DFT results

bixbyite In2O3 (Ia-3), Al on In's site next to Ga on In's site, charge +1, spin 1/2, on the In site with 6 O at a mean 2.18 Å and the In site with 6 O at a mean 2.19 Å, about C1 symmetry, nucleus: In with 6 O at 2.12 to 2.22 Å, 2.22 Å from the atom with the most spin by HSE => e²Qq/h of ¹¹⁵In -114 MHz, asymmetry of the EFG tensor 0.42, spin-up minus spin-down electron count in the atom's Voronoi cell -0.007 electrons, atomic s spin population ρs (PAW sphere) -0.004 electrons, p-projected spin magnetization within the atom's PAW sphere -0.006 electrons